At the r²SCAN+rVV10 level, an O atom (in C2H6GaO3; bonded to O and C) of the adsorbed product of the step O-GaMe2* + O3 → O-GaMe(OOOMe)* (earlier: GaMe3 binds at O-H and loses Me as CH4) on hydroxylated β-Ga2O3(010), with 5.8 terminal OH and 5.8 bridging OH per nm² (coverage 0.73 per nm²) (remark: the product may have lower forms) shows a r(O-O) of 1.41 Å, an internuclear distance of the oxygen-carbon bond of 1.43 Å and a vertical position with respect to the top non-H surface atom prior to adsorption of 1.9 Å.